CuAmO2 (space group R-3m, #166) by r²SCAN => K0 114 GPa
Ta2PdTe4 (space group P-3m1, #164) by r²SCAN+rVV10 => K0 49 GPa
Zn5I2O12 (space group R-3) by r²SCAN => K0 139 GPa
ScPd7 (space group I4/mmm, #139) by r²SCAN => K0 171 GPa
CuMoO4 (space group Imma, #74) by r²SCAN+U+rVV10 => K0 68 GPa; vs experiment: CuMoO4 (α, P-1): bulk modulus = 62 GPa (third-order Birch-Murnaghan fit, B' = 5.1, high-pressure powder XRD)
Ba2Cd3O5 (space group C2/m, #12) by r²SCAN => K0 99 GPa
MgIr (space group Pm-3m, #221) by r²SCAN+rVV10 => K0 163 GPa
NaLi2Al3Sb2Te2Br2 (space group P3m1, #156) by r²SCAN+rVV10 => K0 28 GPa
Sr2Pt(OH)2S2 (space group C2/m, #12) by r²SCAN => K0 49 GPa
KZr3O2N2 (space group P63/mmc, #194) by r²SCAN => K0 163 GPa
TiNbMo (space group P3m1) by r²SCAN => K0 179 GPa
Fe5Al6 (space group Immm, #71) by r²SCAN => K0 129 GPa
DyUO4 (space group I41/amd, #141) by r²SCAN => K0 212 GPa
Dy3YSe6 (space group R3, #146) by r²SCAN => K0 65 GPa
tetragonal LaOF by r²SCAN => K0 114 GPa
AgIn3Se5 (space group C2221, #20) by r²SCAN+rVV10 => K0 34 GPa
BaZr4Tc3Sb (space group I4/mmm) by r²SCAN => K0 67 GPa
orthorhombic Gd2Si2O7 (space group Pnma, #62) by r²SCAN => K0 117 GPa
BiNbO4 (space group P2/c) by r²SCAN => K0 132 GPa
TiTaW3Hg (space group P4/nmm, #129) by r²SCAN => K0 178 GPa
AlGeAsO6 (space group Pmn21, #31) by r²SCAN => K0 206 GPa
Al2SiB2 (space group P63cm, #185) by r²SCAN => K0 137 GPa
Sr5Ge2 (space group C2/c, #15) by r²SCAN => K0 23 GPa
Y6O6(CN2)2Te (space group P-3m1, #164) by r²SCAN => K0 120 GPa